Crystal	Symmetry	System	Method	Remark	E_surf [J/m^2]
BaSnNb2O8	C2/m, No. 12	(100)-oriented surface, 9.0 Å film	vdW-DF3-opt2	doubtful: it includes the strain energy of another functional's geometry	1.61
scheelite-type LiBiF4	-	(101)-oriented surface, 4.8 Å film	r2SCAN+D4	-	0.60
MgSnGe2O6	C2/c, No. 15	(001)-oriented surface, 5.4 Å film	r2SCAN+rVV10	-	0.73
Ga4Al2AsSb5	C2, No. 5	(100)-oriented surface, 12.8 Å film	DFT (PBEsol)	-	0.60
LaRuIn	P-62m, No. 189	(10-10)-oriented surface, 19.3 Å film	PET-OMAD-S (machine-learned potential)	-	1.04
Ba2TiSe4	I4/mmm, No. 139	(100)-oriented surface, 4.9 Å film	DFT (PBEsol)	-	0.33
SrPd2InSn	P4/nmm, No. 129	(100)-oriented surface, 7.0 Å film	r2SCAN meta-GGA	-	0.87
Ti3AsSe3	P63/m	(11-20) surface, 9.8 Å film	PET-OMat-S (machine-learned potential)	-	0.88
K2UO4 (potassium uranate)	I4/mmm, No. 139	(001)-oriented surface, 13.2 Å film	DFT (PBEsol)	-	0.21
Y2Fe3Al	P6_3/mmc, No. 194	(10-10)-oriented surface, 13.4 Å film	vdW-DF2	doubtful: it includes the strain energy of another functional's geometry	1.17
La4Sc	I4/mmm, No. 139	(101)-oriented surface, 3.6 Å film	HSE06 hybrid DFT	doubtful: it includes the strain energy of another functional's geometry	1.00
CoPt3Ni2	C2/m	(100) surface, 12.9 Å film	HSE06 hybrid DFT	doubtful: it includes the strain energy of another functional's geometry	1.26
Pt2PdNi6	P42/mnm	(100) surface, 15.3 Å film	optPBE-vdW	doubtful: it includes the strain energy of another functional's geometry	2.22
LiSbS	P2_1/m, No. 11	(010)-oriented surface, 19.6 Å film	r2SCAN+D4+SOC	doubtful: it includes the strain energy of another functional's geometry	0.52
Ca3Mg4	I4/mmm	(101) surface, 7.4 Å film	MEAM (force field)	-	0.64
V2ZnN	P6_3/mmc, No. 194	(10-10)-oriented surface, 9.9 Å film	HSE06 hybrid DFT	doubtful: it includes the strain energy of another functional's geometry	2.63
Ti2NbSn	Cmcm	(001) surface, 7.1 Å film	DFT (PBEsol)	-	1.94
Nb3CN2	P-62m, No. 189	(10-10)-oriented surface, 13.3 Å film	PET-OMAD-S (machine-learned potential)	-	2.72
Sc2TiB6	P6/mmm, No. 191	(10-10)-oriented surface, 9.3 Å film	DFT (PBEsol)	-	3.28
Ca3Ir2Zn3	Cmcm, No. 63	(001)-oriented surface, 7.4 Å film	DFT (PBEsol)	-	0.96
LiBeN	P2_1/c, No. 14	(001)-oriented surface, 9.4 Å film	DFT (PBEsol)	-	2.60
Cd2HgS3	Cmc21	(010) surface, 10.8 Å film	TM	doubtful: it includes the strain energy of another functional's geometry	0.34
HfPd2Ag	P4/mmm, No. 123	(110)-oriented surface, 4.8 Å film	HSE12s	doubtful: it includes the strain energy of another functional's geometry	1.34
CaSc2Pd2	P4/mbm	(100) surface, 11.7 Å film	optPBE-vdW	doubtful: it includes the strain energy of another functional's geometry	1.19
AgAuTe	C2/m, No. 12	(001)-oriented surface, 5.6 Å film	DFT (PBEsol)	-	0.40
GaSn2Bi	I-42d, No. 122	(110)-oriented surface, 6.8 Å film	WC	doubtful: it includes the strain energy of another functional's geometry	0.51
AuCu8	I4/mmm, No. 139	(110)-oriented surface, 10.9 Å film	PET-OMAD-S (machine-learned potential)	-	1.94
UPAs	P4/nmm, No. 129	(100)-oriented surface, 7.6 Å film	DFT (PBEsol)	-	1.62
Na2Cu2CrTe4	C2/m, No. 12	(010)-oriented surface, 7.9 Å film	DFT-LDA	doubtful: it includes the strain energy of another functional's geometry	0.62
Rh8Sn	I4/mmm	(001) surface, 5.8 Å film	DFT (PBEsol)	-	2.47
Cd4HgS4Se	R3m	(11-20) surface, 4.2 Å film	N12	doubtful: it includes the strain energy of another functional's geometry	0.20
Ga3Al3Sb2PAs3	Cm, No. 8	(010)-oriented surface, 6.1 Å film	DFT (PBEsol)	-	0.72